First-principles data

monoclinic hafnium oxide (space group P2_1/c), S_O-Cu_i, charge +2, spin 1/2, on the O site with 3 Hf at a mean 2.08 Å, about C1 symmetry, nucleus: Cu with 3 O at 1.91 to 1.95 Å, 1 S at 2.25 Å and 2 Hf at 2.60 to 2.61 Å, part of the defect and with the most spin | HSE06 (remark: not checked against measurements) | ⁶³Cu quadrupole coupling constant C_Q 12.2 MHz | electric field gradient asymmetry parameter 0.54
(Al, Mo) co-doped monoclinic Hf0.5Zr0.5O2 (P21/c) with 12.5% Al and 6.25% Mo on the cation sites, relaxed lattice parameters and positions (zero stress), one Hf13Zr13Al4Mo2O64 SQS, no configurational averaging | HSE06 (remark: not checked against measurements) | calculated energy band gap (counting any defect levels) 3.48 eV
gallium adatom on cobalt (0001) | RPBE | adatom–Co bond length (shortest) at the most stable site 2.49 Å | vertical adatom height in the most favourable adsorption site, referenced to the clean surface's outermost atom 2.03 Å | Bader charge at the most stable site 0.24 e | magnitude of the adatom's Hirshfeld magnetic moment (spin only) at the lowest-energy site 0.06 μB | ΔE_hcp-fcc 0.036 eV
diamond cubic Si (space group Fd-3m), interstitial Ru, neutral, 2 unpaired electrons, 1e20 defects/cm³ | r2SCAN + T-matrix and Boltzmann transport (remark: this method missed its lab check; leaves out scattering by the defect's spin or reorientation) | average defect scattering rate of 1 THz phonons from the force-constant difference alone 0.0093 ns⁻¹ | average defect scattering rate of 1.5 THz phonons from the force-constant difference alone 0.047 ns⁻¹ | average defect scattering rate of 2 THz phonons from the force-constant difference alone 0.17 ns⁻¹ | average defect scattering rate of 3 THz phonons from the force-constant difference alone 2.8 ns⁻¹ | average defect scattering rate of 4 THz phonons from the force-constant difference alone 35 ns⁻¹ | average defect scattering rate of 6 THz phonons from the force-constant difference alone 51 ns⁻¹
one CH4 molecule on free-standing monolayer 1H-MoS2 with a hole of one ring (three Mo and three S columns) | RPBE-D3(0) on r2SCAN+rVV10 geometries (remark: r2SCAN+rVV10 missed its lab check on the few such cases measured; the empty sheet may be in a higher spin state; the well may be in a higher spin state; the molecule can also react with the sheet) | physisorption energy (negative if bound) -0.330 eV
H-containing amorphous SiOCN (11 at.% H, simulated as Si40O40N18C10H14), reaction Si-O + H2S → Si-SH + H-O of one molecule with one Si-O bond, reaction product at one 1.63 Å bond chosen for a low-energy saddle point, where the attacked Si had 4 O neighbours and the leaving O had 2 Si, its other bond lying at 144° to this one | r2SCAN+rVV10 (remark: the glass is a bond-switching model) | Si–O distance (attacked atom to leaving atom) 3.05 Å | interatomic distance from the attacked Si center to the S of the reacting molecule 2.11 Å | distance between the S of the molecule and the transferred H 3.95 Å | distance between the leaving-group oxygen and the transferring hydrogen 0.98 Å
a-In–Ga–Zn–O with cation ratio In:Ga:Zn = 5:1:6, O atom (bonded to 1 Ga and 2 Zn at 1.84 to 1.98 Å), defect-free, melt-quenched sample 6 | r²SCAN (remark: such values missed their lab check; a learned potential made the glass) | oxygen-17 quadrupolar coupling C_Q 5.15 MHz | quadrupolar asymmetry parameter η_Q 0.81
trimethylsilylated amorphous SiO2 (2.1 OSi(CH3)3 nm⁻², 2.1 OH nm⁻²), etch step (*O)3Si(OH) + HCl(g) → (*O)3SiCl + H2O(g) (HCl replacing OH), four-coordinate Si site, Si-O = 1.60/1.61/1.62/1.65 Å in the initial state, 1.62 Å bond dissociates, 1.45 nm² periodic cell | HSE06-D3(BJ)//r2SCAN+rVV10 with a CCSD(T) cluster correction (remark: r2SCAN+rVV10 missed its lab check on barriers; one patch of a glass that a learned potential made; one site of one small amorphous model) | energy barrier from the adsorbed reactants to the transition state 1.37 eV | energy of the transition state with respect to the infinitely separated reactants 1.15 eV | reverse barrier from the adsorbed products 0.59 eV | overall energy barrier (largest increase from any state to a subsequent one, including desorption) 1.37 eV